substitutional N on the O site in amorphous In-Zn-O (In:Zn = 5:1), charge +1, as N bonded to an O, with O bonded to Zn at 1.97 Å, In at 2.22 Å, In at 2.34 Å, and N bonded to In at 2.14 Å, In at 2.17 Å, In at 2.44 Å by r2SCAN (remark: a learned potential made the glass; in a larger cell the conduction band may take its electrons) -> d_O-N 1.591 Å, harmonic wavenumber of the highest localised defect vibration (host immobilised) 720 1/cm, Bader charge on that O atom -0.93 e, Bader charge on that N atom -0.91 e